First-principles data

An ordered monolayer of the thiol C7H8S (R-SH → RS* + ½ H2, R = benzyl) on clean Ir(111) single-crystal surface (5.24 molecules per nm², 2 per cell) was studied in rev-vdW-DF2, where its average number of molecule–surface bonds equals 2.5 per molecule and its bond length ⟨r(S_mol–Ir_surf)⟩ equals 2.48 Å.